DFT results

LAK on r2SCAN geometries predicts that an O atom (neighbours Ga at 1.85 Å (which has 4 O), Ga at 1.86 Å (5 O), In at 2.20 Å (4 O); 3.64 Å from the defect) at an O vacancy holding one H (charge 0; as H on metal; the missing O was bonded to 1 In and 3 Ga; nearest metals Ga at 1.4 Å, Ga at 2.2 Å, In at 2.3 Å, Ga at 2.7 Å and Ga at 3.3 Å) in non-crystalline In-Ga oxide of metal composition In:Ga = 1:2 (remark: not checked against measurements; a learned potential made the glass; it may ionize in a larger cell; this form is never the stable one in HSE06) has an isotropic ¹⁷O hyperfine coupling of -74.0 MHz, a principal ¹⁷O hyperfine value (smallest in size) of -67.9 MHz, a principal ¹⁷O hyperfine value (middle in size) of -68.0 MHz and a principal ¹⁷O hyperfine value (largest in size) of -86.2 MHz. HSE06 on r2SCAN geometries gives an O atom (neighbours Ga at 1.85 Å (which has 5 O), Ga at 1.87 Å (4 O), Ga at 1.91 Å (3 O); 5.02 Å from the defect) at an O vacancy holding one H (charge 0; as H on metal; the missing O was bonded to 3 Ga; nearest metals Ga at 1.9 Å, Ga at 2.1 Å, Ga at 2.1 Å, Ga at 3.1 Å and Ga at 3.6 Å) in a-Ga₂O₃ (remark: not checked against measurements; a learned potential made the glass; this form is never the stable one in HSE06) an isotropic ¹⁷O hyperfine coupling of -121 MHz, a principal ¹⁷O hyperfine value (smallest in size) of -110 MHz, a principal ¹⁷O hyperfine value (middle in size) of -111 MHz and a principal ¹⁷O hyperfine value (largest in size) of -142 MHz. LAK on r2SCAN geometries predicts that an O atom (neighbours Ga at 1.79 Å (which has 4 O), Ga at 1.85 Å (3 O), Zn at 1.95 Å (4 O); 3.06 Å from the defect) at an O vacancy holding one H (charge 0; as H on metal; the missing O was bonded to 1 Ga and 2 Zn; nearest metals Zn at 1.8 Å, Ga at 1.9 Å, Zn at 2.0 Å, Zn at 2.7 Å and Zn at 3.3 Å) in amorphous InGaZnO4 (remark: not checked against measurements; a learned potential made the glass; it may ionize in a larger cell; this form is never the stable one in HSE06) has an isotropic ¹⁷O hyperfine coupling of -81.3 MHz, a principal ¹⁷O hyperfine value (smallest in size) of -74.0 MHz, a principal ¹⁷O hyperfine value (middle in size) of -74.0 MHz and a principal ¹⁷O hyperfine value (largest in size) of -96.0 MHz. LAK on r2SCAN geometries gives an O atom (neighbours Ga at 1.83 Å (which has 4 O), Ga at 1.83 Å (3 O), Zn at 1.99 Å (4 O); 3.3 Å from the defect) at an O vacancy (charge +1; the missing O was bonded to 2 Ga and 1 Zn; nearest metals Ga at 1.8 Å, Zn at 1.9 Å, Ga at 2.2 Å, Ga at 2.7 Å and Zn at 3.3 Å) in non-crystalline Ga-Zn oxide of metal composition Ga:Zn = 2:1 (remark: not checked against measurements; a learned potential made the glass; this form is never the stable one in HSE06) an isotropic ¹⁷O hyperfine coupling of -52.7 MHz, a principal ¹⁷O hyperfine value (smallest in size) of -41.6 MHz, a principal ¹⁷O hyperfine value (middle in size) of -42.0 MHz and a principal ¹⁷O hyperfine value (largest in size) of -74.7 MHz. r²SCAN gives an O atom (neighbours Ga at 1.88 Å (which has 5 O), Ga at 1.91 Å (3 O), Ga at 1.99 Å (6 O); 3.51 Å from the defect) at an O vacancy holding one H (charge 0; as H on metal; the missing O was bonded to 3 Ga; nearest metals Ga at 2.0 Å, Ga at 2.0 Å, Ga at 2.1 Å, Ga at 3.2 Å and Ga at 3.4 Å) in non-crystalline Ga-Zn oxide of metal composition Ga:Zn = 5:1 (remark: not checked against measurements; a learned potential made the glass; it may ionize in a larger cell; this form is never the stable one in HSE06) an isotropic ¹⁷O hyperfine coupling of -108 MHz, a principal ¹⁷O hyperfine value (smallest in size) of -99.0 MHz, a principal ¹⁷O hyperfine value (middle in size) of -100 MHz and a principal ¹⁷O hyperfine value (largest in size) of -125 MHz. r²SCAN gives an O atom (neighbours Zn at 1.90 Å (which has 4 O), Zn at 1.96 Å (4 O), Zn at 1.96 Å (4 O); 5.65 Å from the defect) at an O vacancy holding one H (charge 0; as H on metal; the missing O was bonded to 2 Ga and 1 Zn; nearest metals Zn at 1.6 Å, Ga at 2.0 Å, Ga at 2.6 Å, Ga at 3.2 Å and Zn at 3.2 Å) in non-crystalline Ga-Zn oxide of metal composition Ga:Zn = 1:2 (remark: not checked against measurements; a learned potential made the glass; it may ionize in a larger cell; this form is never the stable one in HSE06) an isotropic ¹⁷O hyperfine coupling of -48.6 MHz, a principal ¹⁷O hyperfine value (smallest in size) of -38.6 MHz, a principal ¹⁷O hyperfine value (middle in size) of -38.7 MHz and a principal ¹⁷O hyperfine value (largest in size) of -68.4 MHz. HSE06 on r2SCAN geometries gives an O atom (neighbours Ga at 1.79 Å (which has 4 O), Zn at 1.89 Å (3 O), Zn at 1.97 Å (4 O); 3.08 Å from the defect) at an O vacancy holding one H (charge 0; as H on metal; the missing O was bonded to 4 Zn; nearest metals Zn at 1.9 Å, Zn at 2.0 Å, Zn at 2.1 Å, Zn at 2.4 Å and Zn at 3.6 Å) in amorphous Ga-Zn oxide (Ga:Zn = 1:5) (remark: not checked against measurements; a learned potential made the glass; this form is never the stable one in HSE06) an isotropic ¹⁷O hyperfine coupling of -40.4 MHz, a principal ¹⁷O hyperfine value (smallest in size) of -30.2 MHz, a principal ¹⁷O hyperfine value (middle in size) of -30.5 MHz and a principal ¹⁷O hyperfine value (largest in size) of -60.5 MHz.